Cd2SSe (P4/mmm, #123), (110) facet, 11.1 Å thin film; PET-OMAD-S (machine-learned potential); specific surface energy 0.28 J m-2